We ran harmonic transition-state theory on r2SCAN+rVV10//rev-vdW-DF2 on the surface step RuH2(PF3)(ads) → RuH(PF3)(ads) + H(ads) on CsCl-structured RuSi(110) with mixed Ru/Si termination (remark: the same calculation in rev-vdW-DF2 missed its lab check on barriers) and found that its log10 of the forward rate constant in s⁻¹ (200 °C) is 7.3, its log10 of the forward rate constant in s⁻¹ (300 °C) is 8.3, its log10 of the forward rate constant in s⁻¹ (400 °C) is 9.0 and its log10 of the backward rate constant in s⁻¹ (300 °C, per site at unit coverages) is 9.8.
When the gas-phase ion-pair formation e⁻ + Cu(vtms) → Cu⁻ + SiMe3(vinyl)⁺ + e⁻ (vtms: vinyltrimethylsilane) is calculated with r2SCAN-D4//ωB97X-D3(BJ) (remark: not checked against measurements), the thermochemical threshold energy at 0 K is 8.23 eV.
We ran LDA on polar orthorhombic (Pca21) ZrO2 with Sc on 6.25% of the cation sites and Ta on 6.25% of the cation sites (stress-free, one quasi-random Zr28Sc2Ta2O64 cell) (remark: not checked against measurements) and found that its lattice constant a is 5.200 Å, its lattice constant b is 4.999 Å and its lattice constant c is 5.018 Å.
We ran PBE0-D3(BJ) on the gas-phase reaction ZrCl3(SMe) → ZrCl3 + SMe (remark: not checked against measurements) and found that its bond dissociation enthalpy at 298 K is 342.1 kJ/mol and its reaction entropy at 298 K and 1 bar is 159 J/(mol K).